Calculations on substitutional aluminum on the strontium site in cubic SrTiO3 with r2SCAN yield a d_min(Al–O), q = +1 of 1.85 Å and an Al off-site displacement, q = +1 of 1.17 Å.

With B2GP-PLYP-D3(BJ)//ωB97X-D3(BJ), we obtain for the gas-phase ion-pair formation e⁻ + GaH2(OMe) → GaH2⁺ + OCH3⁻ + e⁻ (remark: not checked against measurements) a thermochemical threshold at 0 K of 9.53 eV.